Computed values

Calculations on the model's 35 Si atoms bonded to four O in the amorphous SiO2 in a stack of amorphous La2O3 on an amorphous SiO2 substrate with PBEsol on HSE06 geometries (remark: atoms' shifts narrowly missed their lab check; one small model of the interface; the frozen core made Si's shifts 12% too large in test molecules) yield a mean initial-state Si 2p binding-energy shift (relative to the mean line inside the amorphous SiO2) of -0.34 eV, a lowest initial-state Si 2p binding-energy shift (relative to the mean line inside the amorphous SiO2) of -1.67 eV and a highest initial-state Si 2p binding-energy shift (relative to the mean line inside the amorphous SiO2) of 0.29 eV. Calculations on Pd7P3 [R-3] with rev-vdW-DF2 yield a highest phonon frequency, without LO-TO splitting of 396 cm-1, a zero-point energy of 0.031 eV/atom and a vibrational entropy at 298 K per mole of formula units of 360.6 J/(mol K). Calculations on Ru_i migration in ferroelectric orthorhombic HfO2 (path: the lowest for long-range travel along one line, charge +1) with PBEsol (remark: a rival form or path lies close; the supercell may bias an open shell's anisotropy; not checked against measurements) yield a lowest principal value of the saddle's elastic dipole less the ground state's orientation average (positive if it expands the crystal) of -5.8 eV, a middle principal value of the saddle's elastic dipole less the ground state's orientation average (positive if it expands the crystal) of 3.1 eV and a highest principal value of the saddle's elastic dipole less the ground state's orientation average (positive if it expands the crystal) of 18.1 eV. Calculations on the gas-phase reaction AgCl(C2H4) → AgCl + C2H4 with PBE0-D3(BJ) (remark: not checked against measurements) yield a bond dissociation enthalpy at 298 K of 114.1 kJ/mol and a reaction entropy at 298 K and 1 bar of 139 J/(mol K). With RPBE, we obtain for Al2O3 [R-3c, No. 167] (corundum-type structure, in biaxial tension in (10-10), equal strains in the plane, free along its normal) (remark: not checked against measurements; in r2SCAN an instability sets in before the peak; the crystal gives way abruptly) an ideal biaxial strength (first peak of the true stress) of 26.4 GPa and an engineering biaxial strain at the peak stress of 9 %. Calculations on the reactant complex of the gas-phase protolysis Al(N(CH3)2)3 + HCOOH → Al(N(CH3)2)2(HCOO) + HN(CH3)2 (singlet) with ωB97X-D3(BJ) yield a Al-N distance (bond that the reaction breaks) of 1.80 Å, a Al-N Mayer bond order (bond that the reaction breaks) of 1.07, a H-O distance (bond that the reaction breaks) of 0.97 Å, a H-O Mayer bond order (bond that the reaction breaks) of 0.90, a Al-O distance (bond that the reaction forms) of 2.15 Å and a Al-O Mayer bond order (bond that the reaction forms) of 0.34. With rev-vdW-DF2, we obtain for substitutional defect Mo_Hf in an unsupported 1T-HfS2 sheet one monolayer thick (remark: not checked against measurements) a formation energy when neutral (from bcc Mo and hcp Hf) of 3.94 eV. Calculations on the band of the antisymmetric N-H stretch of weakly hydrogen-bonded NH2 bonded to Si (the higher in wavenumber of 2 such; one mode per cell) at the reacting site after the step Mo(CO)6 → Mo(CO)5* + CO on β-Si3N4(0001) covered with NH2 (6.0 nm⁻²) and NH (6.0 nm⁻²) (1.5 nm² cell) with PBEsol (remark: not checked against measurements; the product may have lower forms) yield an infrared intensity (per cell, field normal to the surface) of 24 km/mol. Calculations on H interstitial in a metal–insulator–metal stack of amorphous SiO2 with Pt(111) electrodes (1.7 Å from the electrode's outer plane at interface 1, 9.9×10¹³ per cm²) with HSE06 (remark: one site in one model; run without spin; not checked against measurements) yield a formation energy at the electrode's Fermi level (against H2 molecules) of -0.68 eV. Calculations on an N atom (bonded to 2 C, and to Ru of the surface) of intact adsorbed imidazole on Ru(0001), with a quarter layer of O in hcp hollows (2×2) (coverage 0.99 per nm²) with PBEsol ΔSCF on r2SCAN+rVV10 geometries (remark: its lab check passed, but had no case like this) yield a core-level N 1s binding energy (from the Fermi level, calibrated to one measured line) of 399.56 eV. With DD-PBE0, we obtain for the O-site F dopant in amorphous InGaZnO (In/Ga/Zn = 2/3/1) (at an O site originally bonded to Ga at 1.86 Å, In at 2.05 Å, Ga at 2.23 Å) (remark: a learned potential made the glass; not checked against measurements; one site in one model; may include the glass's own relaxation) a transition level below conduction band (+1/-1) of 0.32 eV. With LC-ωPBE-D3(BJ)/SMD//B3LYP-D4 with no outer waters and a literature proton hydration energy, we obtain for the aqueous equilibrium [WO4]²⁻ + Cl⁻ + H2O + H⁺ ⇌ [WO2Cl(OH)3]²⁻ (remark: not checked against measurements, and ωB97M-V/SMD's mean absolute error on binding constants is 8.1 log units) a log10 of the equilibrium constant at 25 °C of 5.6.